According to r²SCAN, a freestanding sheet of Mn2TiS6 has a lattice parameter a of 3.384 angstrom, a length of lattice vector b of 17.45 angstrom and an out-of-plane distance between the outermost atoms of 2.795 angstrom.
According to r²SCAN, ZnBe2Te3 (Cc) has a lattice parameter a of 7.106 angstrom, a length of lattice vector b of 12.33 angstrom and a c-axis length of 7.098 angstrom.
At the r²SCAN level, Y2SiSe (P4/mmm) shows a lattice parameter a of 4.113 angstrom and a c-axis length of 5.792 angstrom.
At the r²SCAN level, substitutional Li on the Ag site (Li_Ag) (next to 9 Ag and 1 Sc) in Ag5Sc (P4/mmm) (1 in 20) shows a lattice parameter a of 3.434 angstrom, a c-axis length of 9.169 angstrom, an average of the 10 shortest interatomic distances from the doping site of 2.858 angstrom and a relative variation of the volume per atom of -0.506 %.
At the r²SCAN level, substitutional Cd on the Si site (Cd_Si) in CaF2-type cobalt disilicide (25% Cd) shows a lattice parameter a of 5.546 angstrom, an average of the 4 shortest interatomic distances from the doping site of 2.518 angstrom and a relative variation of the volume per atom of 13.56 %.
At the HSE level, BSiPN4 (R3) shows a lattice parameter a of 4.572 angstrom and a c-axis length of 13.55 angstrom.
At the r²SCAN level, MgZn7S5Se3 (Cm) shows a lattice parameter a of 26.43 angstrom, a length of lattice vector b of 3.907 angstrom and a c-axis length of 6.767 angstrom.
At the r2SCAN+rVV10 level, substitutional Fe on the W site (Fe_W) (site 1 of 3) in W2SeTe3 (P-6m2) (1 in 12) shows a lattice parameter a of 3.503 angstrom, a c-axis length of 27.80 angstrom, an average of the 6 shortest interatomic distances from the doping site of 2.625 angstrom and a relative variation of the volume per atom of 1.166 %.
At the r²SCAN level, Al2B3As3Sb2 (C2) shows a lattice parameter a of 5.276 angstrom, a length of lattice vector b of 27.55 angstrom and a c-axis length of 3.707 angstrom.
At the r²SCAN level, Na2ScO6I (R-3) shows a lattice parameter a of 5.480 angstrom, a c-axis length of 13.44 angstrom, a ρ of 4.474 g/cm3, an average distance from each atom to its closest neighbor of 1.987 angstrom and a closest atom–atom distance of 1.870 angstrom.
According to GGA-PBEsol, substitutional Cr on the W site (Cr_W) in WMnN2 (P63/mmc) (1 in 8) has a lattice parameter a of 2.813 angstrom, a c-axis length of 10.54 angstrom, an average of the 6 shortest interatomic distances from the doping site of 2.094 angstrom and a relative variation of the volume per atom of -1.571 %.
At the r²SCAN level, substitutional Ga on the Pb site (Ga_Pb) (site 2 of 3) in CdPb6Te7 (I4/mmm) (1 in 12) shows a lattice parameter a of 4.546 angstrom, a c-axis length of 45.16 angstrom, an average of the 6 shortest interatomic distances from the doping site of 3.196 angstrom and a relative variation of the volume per atom of -1.704 %.